crystal & space group & system & theory & remark & result \\
\hline
HfO3Zn & R3c & - & GGA-PBE & - & hole mass (harmonic mean over directions) 2.298 m_e \\
GaO4ScSr & I4mm & - & GGA-PBE & - & hole mass (harmonic mean over directions) 1.652 m_e \\
GeO6Ti2 & C2 & - & WC & doubtful & hole mass (harmonic mean over directions) 2.748 m_e \\
AlO2Rb & Fd-3m & +3% biaxial strain in the (110) plane, other dimensions held & GGA-PBE & doubtful & hole mass (harmonic mean over directions) 1.577 m_e; energy relative to the unstrained cell 18.80 meV/atom \\
O6Pb2SnZr & P4/mmm & at 4 GPa & GGA-PBEsol & doubtful & hole mass (harmonic mean over directions) 1.562 m_e \\
alpha-cristobalite-like CO2 & - & - & PBEsol+D3 & - & hole mass (harmonic mean over directions) 1.396 m_e \\
Li2TaAsO6 & R3 & - & GGA-PBE & - & hole mass (harmonic mean over directions) 2.372 m_e; shear modulus (Hill average) 112.5 GPa; Young's modulus (Hill average) 270.1 GPa; elastic constant C11 283.1 GPa; elastic constant C12 50.39 GPa \\
WMo3SeTe7 & P3m1 & +1.5% biaxial strain in the (0001) plane & rVV10 & doubtful: the gap is so narrow that the bands may be inverted & hole mass (harmonic mean over directions) 1.027 m_e \\
N2O3Ti3 & Cm & -0.5% biaxial strain in the (010) plane & GGA-PBE & doubtful & hole mass (harmonic mean over directions) 1.048 m_e \\
beta-CK2O3 & - & - & mBJ & doubtful & hole mass (harmonic mean over directions) 7.468 m_e \\
GeO8SnTi2 & P3 & - & r²SCAN & doubtful & hole mass (harmonic mean over directions) 3.402 m_e \\
anti-Ruddlesden-Popper OP2Sr4 & I4/mmm & - & PBE+D3 & - & hole mass (harmonic mean over directions) 0.589 m_e \\
Sr2ZrTiO6 & P4/mmm & - & AM05 & doubtful & hole mass (harmonic mean over directions) 1.379 m_e \\
O3PbSn & Pm-3m & on the lattice of PbTiO3 & BLYP & doubtful & hole mass (harmonic mean over directions) 0.668 m_e \\
LaYGa2O6 & R32 & at 15 GPa & GGA-PBE & doubtful & hole mass (harmonic mean over directions) 1.579 m_e \\
CdSe3Zn2 & Cmc21 & - & DFT-LDA & - & hole mass (harmonic mean over directions) 0.199 m_e \\
Al4As3InSb2 & R3m & - & GGA-PBE & - & hole mass (harmonic mean over directions) 0.199 m_e \\
InMn2NaTe4 & I-42m & +1.5% uniaxial strain along [110] & r²SCAN & doubtful & hole mass (harmonic mean over directions) 1.677 m_e \\
C5Si4Sn & R3m & +2.25% shear strain between [1-100] and [0001] & GGA-PBE & - & hole mass (harmonic mean over directions) 0.614 m_e; energy relative to the unstrained cell 2.283 meV/atom; shear stress 2.806 GPa \\
CuAu-ordered AlGaN2 & - & - & GGA-PBE & - & hole mass (harmonic mean over directions) 0.500 m_e \\
Al2CaHfO6 & P4/mmm & - & rev-vdW-DF2 & - & hole mass (harmonic mean over directions) 0.817 m_e \\
AlO3Sc & Pm-3m & - & PW91 & - & hole mass (harmonic mean over directions) 0.645 m_e; energy relative to the R-3c structure 318.8 meV/atom \\
beta-quartz O2Si & - & - & DFT-LDA & doubtful & hole mass (harmonic mean over directions) 2.843 m_e \\
GeO8Si2Sn & Pm & +1.5% biaxial strain in the (001) plane, other dimensions held & GGA-PBEsol & - & hole mass (harmonic mean over directions) 1.379 m_e; energy relative to the unstrained cell 7.305 meV/atom; mean in-plane stress, positive in tension 8.213 GPa \\